Calculated properties

compound & symmetry & system & functional & remark & result \\
\hline
an extra Ru atom in amorphous Nb2O5 & - & charge 0, mean over cells' lowest sites & r²SCAN+rVV10 on r²SCAN geometries & not checked against measurements; a learned potential made the glass; the glass settled further in some cells & dissolution energy relative to bulk Ru 1.74 eV; solution energy relative to a free Ru atom -4.93 eV \\
trigonal W$_2$C & No. 162 & Al$_\text{W}$ defect, rich limits from the elemental reference phases or the onset of spontaneous vacancy formation, neglecting secondary compound phases & r2SCAN meta-GGA & not checked against measurements & solution energy of Al under W-rich conditions, relative to bulk Al 0.09 eV; solution energy of Al under C-rich conditions, relative to bulk Al 0.05 eV \\
an extra Cu atom in silicon-rich hydrogenated amorphous silicon nitride (SiN:H) with 13% H & - & charge 0, mean over cells' lowest sites & HSE06 on r²SCAN geometries & not checked against measurements; the glass is a bond-switching model; the guest binds to a flaw of the glass in some cells & solution energy relative to a free Cu atom -1.26 eV \\
cubic WN & No. 221 & Al$_\text{W}$ defect & optB86b-vdW on r²SCAN geometries & not checked against measurements & defect formation energy of dissolved Al, chemical potentials fixed by bulk Al and bulk W 0.65 eV \\
cubic ScAl$_3$ & No. 221 & Pd$_\text{Al}$ defect, rich limits from the elemental reference phases or the onset of spontaneous vacancy formation, neglecting secondary compound phases & RPBE on r²SCAN geometries & not checked against measurements & solution energy of Pd under Al-rich conditions, relative to bulk Pd -1.23 eV; solution energy of Pd under Sc-rich conditions, relative to bulk Pd -1.81 eV \\
orthorhombic NiSi & No. 62 & W$_\text{Ni}$ defect & r2SCAN meta-GGA & not checked against measurements & defect formation energy of dissolved W, chemical potentials fixed by bulk W and bulk Ni 2.05 eV \\
cubic TaC & No. 225 & Al$_\text{C}$ defect & optB86b-vdW on r²SCAN geometries & not checked against measurements & dissolution energy of Al with bulk Al and diamond as reference states 5.60 eV \\
tetragonal Al$_3$Ti & No. 139 & Ni$_\text{Al}$ defect, lowest-energy inequivalent site, rich limits bounded by the elemental phases or spontaneous vacancy formation, competing compounds not considered & r2SCAN meta-GGA & not checked against measurements & solution energy of Ni under Ti-rich conditions, relative to bulk Ni 0.01 eV; solution energy of Ni under Al-rich conditions, relative to bulk Ni 0.59 eV \\
cubic AlNi & No. 221 & Fe$_\text{Ni}$ defect, rich limits from the elemental reference phases or the onset of spontaneous vacancy formation, neglecting secondary compound phases & RPBE on r²SCAN geometries & not checked against measurements & solution energy of Fe under Ni-rich conditions, relative to bulk Fe 0.70 eV; solution energy of Fe under Al-rich conditions, relative to bulk Fe -0.34 eV \\
AlN in non-crystalline form & - & one He atom, most favorable site in one cell, center to nearest glass atom 2.29 Å before insertion, shortest contact after insertion 2.34 Å for He–Al & PBE0-D3(BJ) on r²SCAN+rVV10 geometries & not checked against measurements; a learned potential made the glass & solution energy E$_{sol}$ (gas-phase reference, negative = bound) 0.50 eV \\
orthorhombic TiSi$_2$ & No. 70 & Ga$_\text{Ti}$ defect & PBEsol on r²SCAN geometries & not checked against measurements & defect formation energy of dissolved Ga, chemical potentials fixed by bulk Ga and bulk Ti 3.84 eV \\
tetragonal AlTiN$_2$ & No. 141 & Sn$_\text{Al}$ defect, chemically ordered alloy & PBEsol on r²SCAN geometries & not checked against measurements & defect formation energy of dissolved Sn, chemical potentials fixed by bulk Sn and bulk Al 5.42 eV \\